hexagonal Ta3ZnB8 [P6/mmm] (lattice fixed to that of MgTa3B8) was studied in r²SCAN, where its near-Fermi-level density of states (DOS, window half-width ≈ 0.4 eV) equals 0.225 states/eV per atom.
orthorhombic Ni2Te [Cmcm] was studied in r2SCAN+rVV10, where its maximum first-shell Te–neighbour separation r_max equals 2.482 Å.
Within PBEsol, Ta2WSi6 [C222] is found to have a bulk modulus K of 208 GPa.
monoclinic BiLa6PSe4 [C2/m] was studied in PET-OMat-S (machine-learned potential), where its bulk modulus K equals 62 GPa.